Formula	Space group	Method	Remark	top zone-centre optical mode [cm-1]
ScAuGe	F-43m	PET-OMAD-S (machine-learned potential)	without LO-TO splitting	230